DFT results

| Compound | Symmetry | System | Functional | Remark | r2SCAN saddle-point energy for H₂O dissociation [eV] |
|---|---|---|---|---|---|
| UNi4Pt | F-43m | (110) surface | r2SCAN | on (110), O next to U, H to Ni and U, at a higher saddle than the lowest, with the bond at 1.32 Å | -0.397 |
| La3AsTe3 | P21/m | (001) surface | r2SCAN | on (001), O next to La, H to La and Te, at a higher saddle than the lowest, with the bond at 1.63 Å | 0.108 |